Q: What does PBEsol give for Sc2TiAlC (#123)?
A: The basal-plane ρλ is 20.38 10⁻¹⁶ Ω m², the (ρλ)_c is 18.05 10⁻¹⁶ Ω m², the Poisson's ratio (Hill) is 0.183, the aggregate compressional wave velocity VP is 8.422 km/s, the vt (polycrystal) is 5.245 km/s and the Debye temperature ΘD from the average sound velocity is 676.1 K.

Q: What does HSE06 give for La3CuGa2 (P4/mmm)?
A: The density of states within about 0.4 eV of the Fermi energy is 0.638 states/eV per atom and the maximum phonon frequency at Γ (simulation cell) is 155.5 cm^-1.

Task: estimate the SCAN result for KIrS2 (#160).
Answer: theoretical direct band gap 1.677 eV

Task: estimate the PET-OMat-S (machine-learned potential) result for Ag2CuGeS4 (I-4).
Answer: average volume per atom 21 Å³/atom